Computed values

[PBEsol] La₃RuPb [Pm3̄m, no. 221]: bulk modulus = 57 GPa
[SCAN+rVV10] ZrTaSn2S8 [P2/m], +2.4% biaxial strain in the (100) plane, other dimensions held: density of states within about 0.4 eV of the Fermi level = 0.205 states/eV per atom, energy relative to the unstrained cell = 8.876 meV/atom, mean in-plane stress, positive in tension = 2.431 GPa